r²SCAN run on Zr4Pt2O (space group I4/mmm) finished: interband ε2 (3 eV) = 13, interband ε2 (5 eV) = 12
r²SCAN run on Na4Cd3PaO8 (space group R-3m) finished: plasma frequency = 0.96 eV, rms Fermi velocity = 1.59 ×10⁵ m/s, resistivity times mean free path = 90.1 ×10⁻¹⁶ Ω m², lowest plasma frequency = 0.26 eV, highest plasma frequency = 1.16 eV, resistivity times mean free path along best axis = 62.0 ×10⁻¹⁶ Ω m²
HSE run on EuSeO4 (space group Cmcm) finished: calculated band gap = 1.55 eV
r2SCAN+U+rVV10 run on C12H18MnO14S2 (space group P-1) finished: mean electron effective mass = 3.40 electron masses
r²SCAN run on La4Co3C5 (space group C2/m) finished: shear modulus = 30.8 GPa, Young's modulus = 83.2 GPa, Poisson ratio = 0.35, density = 6.46 g/cm³, hydrostatic bulk modulus = 89.3 GPa, universal anisotropy index = 2.1
r2SCAN+rVV10 run on C17H14FIO2S (space group P-1) finished: electrons per atom (filled shells, C 2p) = 2.8, band centre from the valence band top (filled shells, C 2p) = -5.09 eV, electrons per atom (filled shells, H 1s) = 0.7, band centre from the valence band top (filled shells, H 1s) = -5.65 eV, electrons per atom (filled shells, O 2p) = 4.4, band centre from the valence band top (filled shells, O 2p) = -4.25 eV
r2SCAN+rVV10 run on SrCa2PbCl8 (space group P2/m) finished: electron mass (at 3° from [10−1]) = 0.49 m_e, electron mass (at 5° from [101]) = 6.3 m_e, electron mass (along b) = 8.7 m_e
r²SCAN run on BaAgZn2 (space group Cmcm) finished: states at the Fermi level per eV per atom of its element (Ba 5d) = 0.79, states at the Fermi level per eV per atom of its element (Ag 4d) = 0.034, states at the Fermi level per eV per atom of its element (Zn 3d) = 0.005